First-principles data

| compound | symmetry | theory | result |
|---|---|---|---|
| BeNa2SiO4 | I-4 | DFT-r2SCAN | bulk modulus B 101 GPa |
| VO5P | Cmcm | r2SCANh | net magnetic moment μ 0.00 μB/atom |
| PdNiBa2O5 | P21/c | r2SCAN+U | net magnetic moment μ 0.00 μB/atom |
| Sc4As2S3 | Cm | r2SCAN+rVV10 | net magnetic moment μ 0.00 μB/atom |
| WSrBS5 | C2/m | DFT-r2SCAN | crystallographic density Dx 4.18 g/cm³; formation energy with respect to competing phases 204 meV per atom; E_coh per atom 4.77 eV atom⁻¹ |
| NbSeO4 | P1 | r2SCAN+rVV10 | crystallographic density Dx 4.46 g/cm³; formation energy with respect to competing phases 61 meV per atom; E_coh per atom 5.42 eV atom⁻¹ |
| FrHgSb | P63/mmc | r2SCAN+rVV10 | rigidity modulus 14 GPa; modulus of elasticity 36 GPa |
| CoSbO3 | P21/c | r2SCAN+U+rVV10 | cell volume per atom 12.1 A^3/atom |